First-principles data

With PBE, we obtain for Si$_4$TaW (C2/m, no. 12) (biaxially strained by +2.4% in the (010) plane, cell otherwise fixed) a density of states within about 0.2 eV of the Fermi level of 0.268 states/eV per atom, an energy relative to the unstrained cell of 22.57 meV/atom and a mean in-plane stress, positive in tension of 10.24 GPa.
With RPBE, we obtain for AlCuRe$_2$ (Pmmm, no. 47) a density of states within about 0.2 eV of the Fermi level of 0.866 states/eV per atom and a mean Fermi velocity of 4.608 10⁵ m/s.
With r2SCAN, we obtain for HfMo$_2$N$_4$W (P3m1, no. 156) (P = 2.5 GPa) a density of states within about 0.2 eV of the Fermi level of 0.343 states/eV per atom.
Calculations on PdGeO2 (R-3m) with LDA yield a density of states within about 0.2 eV of the Fermi level of 0.622 states/eV per atom and a mean Fermi velocity of 2.511 10⁵ m/s.
Calculations on MnFe2Ni3 (P4/mmm) (-0.5% biaxial strain in the (001) plane) with LDA yield a density of states within about 0.2 eV of the Fermi level of 1.079 states/eV per atom, a spin polarisation near the Fermi level of -15.47 %, a largest spin moment on one atom of 2.268 μB and a mean in-plane stress, positive in tension of -2.591 GPa.
Calculations on MoTaW$_2$ (P4/mmm, no. 123) with MS2 yield a density of states within about 0.2 eV of the Fermi level of 0.365 states/eV per atom and a mean Fermi velocity of 8.049 10⁵ m/s.
With PBE, we obtain for NbNiSi2 (I-4m2) a density of states within about 0.2 eV of the Fermi level of 0.408 states/eV per atom and a mean Fermi velocity of 4.176 10⁵ m/s.
Calculations on CRe$_2$SiY (Cmcm, no. 63) with AM05 yield a density of states within about 0.2 eV of the Fermi level of 0.447 states/eV per atom.
Calculations on CuInTb (P$\bar{6}$2m, no. 189) (biaxial ε$_∥$ = -1.5%, (0001) plane) with PBEsol yield a density of states within about 0.2 eV of the Fermi level of 2.869 states/eV per atom, a spin polarisation near the Fermi level of -80.22 %, a largest spin moment on one atom of 5.906 μB and a mean in-plane stress, positive in tension of -1.291 GPa.
Calculations on NiSi$_4$Ti$_3$ (Pmm2, no. 25) (P = 4 GPa) with PBE yield a density of states within about 0.2 eV of the Fermi level of 0.563 states/eV per atom.
With PBEsol, we obtain for CoNiPt$_2$Si$_4$ (Pm, no. 6) (fixed Pt$_2$PdNiSi$_4$ cell) a density of states within about 0.2 eV of the Fermi level of 0.307 states/eV per atom.
With PBEsol, we obtain for a sheet of InSb (remark: doubtful) a density of states within about 0.2 eV of the Fermi level of 0.485 states/eV per atom.
Calculations on HfMoN$_2$ (P$\bar{3}$m1, no. 164) (under uniaxial strain of +2.25% in the [1$\bar{1}$00] direction) with PBEsol yield a density of states within about 0.2 eV of the Fermi level of 0.297 states/eV per atom.
Calculations on AlCu$_6$Ge (Pmm2, no. 25) with PBEsol+D3 yield a density of states within about 0.2 eV of the Fermi level of 0.277 states/eV per atom.
Calculations on Al$_2$NiRu (P4/mmm, no. 123) with PBE yield a density of states within about 0.2 eV of the Fermi level of 0.356 states/eV per atom, a mean Fermi velocity of 5.265 10⁵ m/s, a shear modulus (Hill average) of 101.0 GPa, a Young's modulus (Hill average) of 254.6 GPa, an elastic constant C11 of 282.9 GPa and an elastic constant C12 of 129.2 GPa.
With revPBE, we obtain for Au2Cl3 (R-3c) a density of states within about 0.2 eV of the Fermi level of 0.880 states/eV per atom.
With PBE, we obtain for beta-AlCo a density of states within about 0.2 eV of the Fermi level of 0.432 states/eV per atom, a shear modulus (Hill average) of 109.4 GPa, a Young's modulus (Hill average) of 272.7 GPa, an elastic constant C11 of 278.0 GPa, an elastic constant C12 of 129.2 GPa and an elastic constant C44 of 141.7 GPa. In the lab, AlCo (Pm-3m) shows a Young's modulus of 300 GPa.
Calculations on Si$_2$Ti (Fm$\bar{3}$m, no. 225) with vdW-DF-cx yield a density of states within about 0.2 eV of the Fermi level of 1.076 states/eV per atom, a mean Fermi velocity of 3.587 10⁵ m/s, a spin polarisation near the Fermi level of 16.64 % and a largest spin moment on one atom of 0.268 μB.
With rVV10, we obtain for VReTe4 (P-6m2) (at 0.5 GPa) a density of states within about 0.2 eV of the Fermi level of 0.677 states/eV per atom, a spin polarisation near the Fermi level of -25.31 % and a largest spin moment on one atom of 0.782 μB.
Calculations on FeNiPdPt (Pmmm, no. 47) (biaxial ε$_∥$ = -1.2%, (100) plane) with PBEsol yield a density of states within about 0.2 eV of the Fermi level of 0.893 states/eV per atom, a spin polarisation near the Fermi level of -54.62 %, a largest spin moment on one atom of 3.106 μB, an energy relative to the unstrained cell of 3.256 meV/atom and a mean in-plane stress, positive in tension of -3.271 GPa.
Calculations on Li2AuPtCd4 (R3m) with rSCAN yield a density of states within about 0.2 eV of the Fermi level of 0.262 states/eV per atom.
Calculations on S (Pbam, no. 55) (under uniaxial strain of -1% in the [001] direction) with PBE+D3(BJ) yield a density of states within about 0.2 eV of the Fermi level of 0.474 states/eV per atom, a mean Fermi velocity of 7.545 10⁵ m/s and a uniaxial stress, positive in tension of -2.611 GPa.
Calculations on HfO$_6$RuSr$_2$ (P4/mmm, no. 123) (P = 2.5 GPa) with PBE yield a density of states within about 0.2 eV of the Fermi level of 0.469 states/eV per atom.
Calculations on InNaO (P4/mmm, no. 123) (biaxially strained by +1.5% in the (001) plane, cell otherwise fixed) with revTPSS yield a density of states within about 0.2 eV of the Fermi level of 0.222 states/eV per atom and a mean Fermi velocity of 5.284 10⁵ m/s.